Simulation summary

Bis(diethylamino)silane adsorbed on a full inhibitor layer of aniline (bound by aniline → C6H6N* + ½ H2; 5.4 per nm²), less one molecule per cell, on clean (111) facet of Cu (lateral cell area: 1.48 nm²) was studied in optB88-vdW//r2SCAN+rVV10 (remark: not checked against measurements), where its molecular adsorption energy (negative if bound) equals -0.80 eV.
Tricarbonyl(trimethylenemethane)ruthenium adsorbed on F-terminated amorphous HfO₂ (6.7 F nm⁻²) (lateral cell area: 1.19 nm²) was studied in HSE06-D3(BJ)//r2SCAN+rVV10 (remark: not checked against measurements; one patch of a glass that a learned potential made; the slab has a lower form), where its molecular adsorption energy (negative if bound) equals -1.14 eV.
AlCl3 adsorbed on a full inhibitor layer of aniline (bound by aniline → C6H6N* + ½ H2; 2.7 per nm²), less one molecule per cell, on clean (110) facet of W (lateral cell area: 1.48 nm²) was studied in optB88-vdW//r2SCAN+rVV10 (remark: not checked against measurements), where its molecular adsorption energy (negative if bound) equals -3.10 eV.
Bis(acetylacetonato)dicarbonylruthenium adsorbed on pristine TiN(100) (lateral cell area: 1.78 nm²) was studied in optB88-vdW//r2SCAN+rVV10 (remark: not checked against measurements; the adsorbed molecule has a nearly broken bond), where its molecular adsorption energy (negative if bound) equals -3.39 eV.
H2 adsorbed on a full inhibitor layer of aniline (bound by aniline → C6H6N* + H*; 1.4 per nm²) on dried amorphous SiO₂ with 1.4 × 10¹⁴ free OH/cm² and strained, exposed surface Si (lateral cell area: 1.45 nm²) was studied in rev-vdW-DF2//r2SCAN+rVV10 (remark: r2SCAN+rVV10 missed its lab check on layers' densities and losses; one patch of a glass that a learned potential made; the slab has a lower form), where its molecular adsorption energy (negative if bound) equals -0.07 eV.